1. Sr$_{2}$Pd$_{2}$In (space group No. 15), uniaxially strained by +1.6% along [001], zero transverse strain: r2SCAN near-Fermi-level density of states (DOS, window half-width ≈ 0.2 eV) 0.388 states/eV per atom
2. wurtzite-stannite CZGeS: PBEsol volume 18.2 Å³ per atom